Computed values

Crystal  Case  Method  Remark  Result
dehydroxylated α-quartz SiO₂(0001) with siloxane bridges  etch step (*O)4Si + HCl(g) → (*O)3SiCl + *OH (HCl breaking the Si-O back bond), computational cell spanning 1.44 nm² in the surface plane  HSE06-D3(BJ)//r2SCAN+rVV10  not checked against measurements  adsorption energy before reaction (negative if bound) -0.24 eV; reaction energy (from the separated reactants to the product) -0.52 eV
(2×1)-reconstructed Ge(100) surface with one SH/H pair on every dimer and all SH on the same side of the row  etch step (*Ge)2(*GeH)Ge(SH) + HBr(g) → (*Ge)2(*GeH)GeBr + H2S(g) (HBr replacing SH), the Ge atom with initial neighbours S 2.27 Å, Ge 2.45 Å, Ge 2.46 Å, Ge 2.51 Å, cleaving its 2.27 Å bond, 1.28 nm² slab cell  HSE06-D3(BJ)//r2SCAN+rVV10 with a CCSD(T) cluster correction  not checked against measurements  adsorption energy before reaction (negative if bound) -0.30 eV; reaction energy (from the separated reactants to the separated products) -0.37 eV; reaction energy (from the separated reactants to the adsorbed products, before desorption) -0.60 eV; desorption energy of the gaseous product 0.23 eV
Si(100)-(2×1), with one Cl on each dimer atom  etch step (*Si)2(*SiCl)SiCl + H(g) → (*Si)(*SiCl)SiHCl + *Si• (H• breaking the Si-Si back bond), 1.18 nm² cell  r2SCAN+rVV10  not checked against measurements  adsorption energy before reaction (negative if bound) -0.07 eV; reaction energy (from the separated reactants to the product) -0.90 eV
β-Si₃N₄(0001) with 6.0 Si-H and 6.0 NH per 100 Å²  etch step (*N)2(*NH)SiH + HF(g) → (*N)2SiHF···*NH2 (HF adding across the Si-N back bond (to *NH)), computational cell spanning 1.50 nm² in the surface plane  rev-vdW-DF2//r2SCAN+rVV10  not checked against measurements  adsorption energy before reaction (negative if bound) -0.48 eV; reaction energy (from the separated reactants to the product) 0.04 eV
(0001) surface of InN, hydrogen-terminated away from the reaction site  reaction NH3(g) + C2H5* → NH2* + C2H6(g) (exchange with a surface group; the molecule's H atom bonds to the surface group's C atom, and the rest of the molecule stays on the surface) at a surface In atom, H on 3 of every 4 surface atoms, including a neighbouring In, 1.30 nm² slab cell  rev-vdW-DF2//r2SCAN+rVV10  not checked against measurements  adsorption energy before reaction (negative if bound) -1.38 eV; reaction energy (from the separated reactants to the separated products) -0.71 eV; reaction energy (from the separated reactants to the adsorbed products, before desorption) -0.52 eV
clean monoclinic HfO₂(001) surface  etch step SOCl2(g) → Cl (on 2 Hf) + SOCl (on 2 Hf and 1 O), with the surface's Hf-O parted (SOCl2 breaking its S-Cl bond), simulation cell with a 1.06 nm² cross-section parallel to the surface  rev-vdW-DF2//r2SCAN+rVV10  not checked against measurements; the surface is metastable, as it has a lower form  adsorption energy before reaction (negative if bound) -1.21 eV; reaction energy (from the separated reactants to the product) -2.72 eV
(101̄0) face of AlN with one F adsorbed on each topmost Al site and one H on each topmost N site  etch step *Al + *NH2 + HBr(g) → *Al-Br + NH3(g) (HBr turning NH2 into NH3; once the site has reacted with 1 HBr), computational cell spanning 0.93 nm² in the surface plane  r2SCAN+rVV10  not checked against measurements; the reference surface relaxed to a lower form  adsorption energy before reaction (negative if bound) -0.43 eV